Simulation summary

When alpha-Hf is calculated with r2SCAN, the mean Bader basin volume (Hf) is 22.3 Å³.
We ran r2SCAN on V<sub>4</sub>CrAl in C2/m and found that its mean Bader basin volume (V) is 13.2 Å³, its mean Bader basin volume (Cr) is 15.4 Å³ and its mean Bader basin volume (Al) is 13.6 Å³.
When MgHfAuIn in P4mm is calculated with r2SCAN, the mean Bader basin volume (Mg) is 6.3 Å³, the mean Bader basin volume (Hf) is 16.5 Å³, the mean Bader basin volume (Au) is 28.1 Å³ and the mean Bader basin volume (In) is 29.2 Å³.
We ran r2SCAN+U on NaMnF<sub>3</sub> in Pnma and found that its mean Bader basin volume (Na) is 8.3 Å³, its mean Bader basin volume (Mn) is 9.9 Å³ and its mean Bader basin volume (F) is 15.0 Å³.
When Hf<sub>4</sub>IrSi in P4/mcc is calculated with r2SCAN, the mean Bader basin volume (Hf) is 17.4 Å³, the mean Bader basin volume (Ir) is 23.9 Å³ and the mean Bader basin volume (Si) is 21.8 Å³.
We ran r2SCAN on Zr3P in Pnma and found that its mean Bader basin volume (Zr) is 19.0 Å³ and its mean Bader basin volume (P) is 22.8 Å³.
We ran r2SCAN on BaRh(SO4)2 in P-1 and found that its mean Bader basin volume (Ba) is 25.2 Å³, its mean Bader basin volume (Rh) is 15.1 Å³, its mean Bader basin volume (S) is 3.6 Å³ and its mean Bader basin volume (O) is 15.1 Å³.
When monoclinic CaBiMnO5 in P21/c, No. 14 is calculated with r2SCAN+U, the mean Bader basin volume (Ca) is 12.4 Å³, the mean Bader basin volume (Bi) is 21.2 Å³, the mean Bader basin volume (Mn) is 7.9 Å³ and the mean Bader basin volume (O) is 16.8 Å³.
We ran r2SCAN on LiIO<sub>3</sub> in P4<sub>2</sub>/n and found that its mean Bader basin volume (Li) is 3.1 Å³, its mean Bader basin volume (I) is 18.2 Å³ and its mean Bader basin volume (O) is 17.3 Å³.
We ran r2SCAN on Ba<sub>2</sub>AgIrO<sub>6</sub> in Fm-3m and found that its mean Bader basin volume (Ag) is 13.6 Å³, its mean Bader basin volume (Ba) is 22.5 Å³, its mean Bader basin volume (Ir) is 10.3 Å³ and its mean Bader basin volume (O) is 12.5 Å³.
When LiMgAuSn in F-43m is calculated with r2SCAN, the mean Bader basin volume (Li) is 3.7 Å³, the mean Bader basin volume (Mg) is 6.8 Å³, the mean Bader basin volume (Au) is 33.1 Å³ and the mean Bader basin volume (Sn) is 29.1 Å³.
When Cs2Hg3Sn2S8 in P-1 is calculated with r2SCAN+rVV10, the mean Bader basin volume (Cs) is 38.2 Å³, the mean Bader basin volume (Hg) is 25.1 Å³, the mean Bader basin volume (Sn) is 17.9 Å³ and the mean Bader basin volume (S) is 31.0 Å³.
When SrRhCuGe<sub>2</sub> in I-4m2 is calculated with r2SCAN, the mean Bader basin volume (Sr) is 18.0 Å³, the mean Bader basin volume (Rh) is 20.8 Å³, the mean Bader basin volume (Cu) is 15.0 Å³ and the mean Bader basin volume (Ge) is 20.4 Å³.
We ran r2SCAN+U on K2Co(SeO3)2 in C2/m and found that its mean Bader basin volume (K) is 18.2 Å³, its mean Bader basin volume (Co) is 9.6 Å³, its mean Bader basin volume (Se) is 13.9 Å³ and its mean Bader basin volume (O) is 14.9 Å³.
We ran r2SCAN+rVV10 on CsGdMgTe3 in Cmcm and found that its mean Bader basin volume (Cs) is 40.1 Å³, its mean Bader basin volume (Gd) is 18.9 Å³, its mean Bader basin volume (Mg) is 7.1 Å³ and its mean Bader basin volume (Te) is 53.0 Å³.
When Ti(SO<sub>4</sub>)<sub>2</sub> in R3 is calculated with r2SCAN, the mean Bader basin volume (Ti) is 6.9 Å³, the mean Bader basin volume (S) is 3.6 Å³ and the mean Bader basin volume (O) is 15.6 Å³.
We ran r2SCAN on LaHfN<sub>2</sub> in R-3m and found that its mean Bader basin volume (La) is 19.0 Å³, its mean Bader basin volume (Hf) is 11.1 Å³ and its mean Bader basin volume (N) is 13.6 Å³.
We ran r2SCAN+rVV10 on Rb<sub>4</sub>EuBr<sub>6</sub> in R-3c and found that its mean Bader basin volume (Rb) is 29.0 Å³, its mean Bader basin volume (Eu) is 20.4 Å³ and its mean Bader basin volume (Br) is 43.5 Å³.
We ran r2SCAN+rVV10 on Ca<sub>3</sub>SnI<sub>8</sub> in R-3m and found that its mean Bader basin volume (Ca) is 14.6 Å³, its mean Bader basin volume (Sn) is 24.9 Å³ and its mean Bader basin volume (I) is 51.7 Å³.
When La<sub>2</sub>Mg<sub>3</sub>Co<sub>2</sub> in C2/m is calculated with r2SCAN, the mean Bader basin volume (La) is 25.7 Å³, the mean Bader basin volume (Mg) is 16.9 Å³ and the mean Bader basin volume (Co) is 31.2 Å³.
When RbFe<sub>2</sub>PdCl<sub>8</sub> in C2/m is calculated with r2SCAN+U+rVV10, the mean Bader basin volume (Rb) is 28.5 Å³, the mean Bader basin volume (Fe) is 11.1 Å³, the mean Bader basin volume (Pd) is 21.1 Å³ and the mean Bader basin volume (Cl) is 30.6 Å³.
We ran r2SCAN on SrMgIn in C2/m and found that its mean Bader basin volume (Sr) is 23.0 Å³, its mean Bader basin volume (Mg) is 19.4 Å³ and its mean Bader basin volume (In) is 50.4 Å³.
We ran r2SCAN on RbNa<sub>2</sub>SbF<sub>6</sub> in R3 and found that its mean Bader basin volume (Rb) is 25.4 Å³, its mean Bader basin volume (Na) is 8.3 Å³, its mean Bader basin volume (Sb) is 20.1 Å³ and its mean Bader basin volume (F) is 16.3 Å³.
We ran r2SCAN on MoN in P6<sub>3</sub>/mmc and found that its mean Bader basin volume (Mo) is 11.0 Å³ and its mean Bader basin volume (N) is 9.0 Å³.